Computed values

Calculations on the V(Zn)^0 defect in LaPd2Zn9 (space group I41/amd) (Zn-rich chemical potentials) with DFT (r2SCAN) yield a formation energy of 1.24 eV.
Calculations on the V(N)^0 defect in In2AlN3 (space group Cmc21) (N-rich chemical potentials) with DFT (r2SCAN) yield a formation energy of 1.95 eV.
With DFT (r2SCAN), we obtain for the V(Ti)^0 defect in Ti8CN2 (space group C2/m) (Ti-rich chemical potentials) a formation energy of 3.52 eV.
Calculations on the V(O)^0 defect in ZrTi2O6 (space group P1) (O-rich chemical potentials) with r2SCAN+U yield a formation energy of 5.32 eV.
Calculations on the V(N)^0 defect in Y5ScN6 (space group C2/m) (N-rich chemical potentials) with DFT (r2SCAN) yield a formation energy of 2.83 eV.
With DFT (r2SCAN), we obtain for a neutral N vacancy in Ca3Al3N5 (space group P-1) (N-rich) a formation energy of 4.46 eV.
Calculations on the V(Mn)^0 defect in RbKMn2Ga4(PO4)6·4H2O (space group C2) (Mn-rich chemical potentials) with r2SCAN+U yield a formation energy of 6.06 eV.
With DFT (r2SCAN), we obtain for the V(N)^0 defect in AlHf3N2 (space group P63/mmc) (N-rich chemical potentials) a formation energy of 4.01 eV.